{"formula": "[WO₄]²⁻ anion in water", "case": "singlet with a tetrahedral ligand arrangement", "xc": "B3LYP-D4/C-PCM with no outer waters", "r(W-oxo) [angstrom]": 1.795}